Within DFT-LDA, NbO8Sc2Ta [I-4] (remark: doubtful: it includes the strain energy of another functional's geometry) is found to have an energy of mixing ΔE_mix (reference states: ScNbO4 and ScTaO4, both in space group I41/a) of 0.283 meV atom⁻¹.